DFT results

1. Janus PtSSe in P3m1, sheet, 1 layer: LDA (remark: doubtful) ionization energy 6.53 eV
2. zirconium germanate(001) in I4<sub>1</sub>/a, film thickness 10.5 Å: LDA ionization energy 7.79 eV